DFT results

crystal & symmetry & case & theory & average volume per atom [A^3/atom] \\
\hline
trigonal Pt$_{2}$Co$_{3}$ & P$\bar{3}$m1, No. 164 & -0.75% biaxial strain parallel to (0001) & MACE-MPA-0 (machine-learned potential) & 13 \\
C4H3RuO4P & Cc & - & r2SCAN+D3(BJ) & 14 \\